Computed values

| crystal | case | functional | remark | result |
|---|---|---|---|---|
| gas-phase reaction Fe(C6H6)(chd) → Fe(C6H6) + chd | chd: 1,3-cyclohexadiene | PBE0-D3(BJ) | not checked against measurements; the functionals disagree widely | bond dissociation enthalpy at 298 K 208.8 kJ/mol; reaction entropy at 298 K and 1 bar 196 J/(mol K) |
| the gas-phase reaction AlH2(SiH3) → AlH(SiH3) + H | - | CCSD(T)//PBE0-D3(BJ) | not checked against measurements | bond dissociation enthalpy at 298 K 345.9 kJ/mol |
| gas-phase reaction Hf(tBu)(OMe)3 → Hf(OMe)3 + tBu | - | CCSD(T)//PBE0-D3(BJ) | not checked against measurements | bond dissociation enthalpy at 298 K 276.3 kJ/mol |
| gas-phase reaction NHBr2 → NBr2 + H | - | ωB97M-V//PBE0-D3(BJ) | not checked against measurements | bond dissociation enthalpy at 298 K 350.0 kJ/mol; Gibbs energy of reaction at 298 K and 1 bar 317 kJ/mol; Gibbs energy of reaction at 500 K and 1 bar 293 kJ/mol; Gibbs energy of reaction at 700 K and 1 bar 269 kJ/mol |
| gas-phase reaction W(CO)5(NH3) → W(CO)4(NH3) + CO | - | ωB97M-V//PBE0-D3(BJ) | this method missed its lab check | bond dissociation enthalpy at 298 K 166.3 kJ/mol; Gibbs energy of reaction at 298 K and 1 bar 113 kJ/mol; Gibbs energy of reaction at 500 K and 1 bar 76 kJ/mol; Gibbs energy of reaction at 700 K and 1 bar 40 kJ/mol |
| the gas-phase reaction ZrCl4(C2H4) → ZrCl4 + C2H4 | - | ωB97M(2)//PBE0-D3(BJ) | not checked against measurements | bond dissociation enthalpy at 298 K 19.4 kJ/mol |
| gas-phase reaction P(vinyl)Cl2 → PCl2 + vinyl | - | ωB97M-V//PBE0-D3(BJ) | not checked against measurements | bond dissociation enthalpy at 298 K 331.7 kJ/mol; Gibbs energy of reaction at 298 K and 1 bar 278 kJ/mol; Gibbs energy of reaction at 500 K and 1 bar 242 kJ/mol; Gibbs energy of reaction at 700 K and 1 bar 206 kJ/mol |
| the gas-phase reaction Rh(iPr-amd)(CO)2 → Rh(CO)2 + iPr-amd | iPr-amd: N,N'-diisopropylacetamidinato | CCSD(T)//PBE0-D3(BJ) | not checked against measurements | bond dissociation enthalpy at 298 K 412.5 kJ/mol |
| gas-phase reaction HfCl3(OH) → HfCl2(OH) + Cl | - | ωB97M(2)//PBE0-D3(BJ) | not checked against measurements | bond dissociation enthalpy at 298 K 505.7 kJ/mol |
| gas-phase reaction MgBr2 → MgBr + Br | - | ωB97M-V//PBE0-D3(BJ) | not checked against measurements | bond dissociation enthalpy at 298 K 396.4 kJ/mol; Gibbs energy of reaction at 298 K and 1 bar 358 kJ/mol; Gibbs energy of reaction at 500 K and 1 bar 331 kJ/mol; Gibbs energy of reaction at 700 K and 1 bar 304 kJ/mol |
| gas-phase reaction Mo(CF3)F5 → MoF5 + CF3 | - | ωB97M(2)//PBE0-D3(BJ) | - | bond dissociation enthalpy at 298 K 91.0 kJ/mol |
| gas-phase reaction PF2 → PF + F | - | ωB97M-V//PBE0-D3(BJ) | - | bond dissociation enthalpy at 298 K 505.5 kJ/mol; Gibbs energy of reaction at 298 K and 1 bar 469 kJ/mol; Gibbs energy of reaction at 500 K and 1 bar 445 kJ/mol; Gibbs energy of reaction at 700 K and 1 bar 420 kJ/mol |
| the gas-phase reaction Sc(acnac)3 → Sc(acnac)2 + acnac | acnac: 4-methylamino-3-penten-2-onato | ωB97M-V//PBE0-D3(BJ) | not checked against measurements; the functionals disagree widely | bond dissociation enthalpy at 298 K 472.5 kJ/mol; Gibbs energy of reaction at 298 K and 1 bar 404 kJ/mol; Gibbs energy of reaction at 500 K and 1 bar 356 kJ/mol; Gibbs energy of reaction at 700 K and 1 bar 309 kJ/mol |
| the gas-phase reaction HfCp(OEt)3 → HfCp(OEt)2 + OEt | - | PBE0-D3(BJ) | not checked against measurements | bond dissociation enthalpy at 298 K 444.4 kJ/mol; reaction entropy at 298 K and 1 bar 194 J/(mol K) |
| gas-phase reaction ScMe3 → ScMe2 + Me | - | ωB97M-V//PBE0-D3(BJ) | not checked against measurements | bond dissociation enthalpy at 298 K 286.1 kJ/mol; Gibbs energy of reaction at 298 K and 1 bar 249 kJ/mol; Gibbs energy of reaction at 500 K and 1 bar 222 kJ/mol; Gibbs energy of reaction at 700 K and 1 bar 195 kJ/mol |
| gas-phase reaction Zr(NMe2)3(NEt2) → Zr(NMe2)3 + NEt2 | - | r2SCAN-D4//PBE0-D3(BJ) | not checked against measurements | bond dissociation enthalpy at 298 K 339.6 kJ/mol |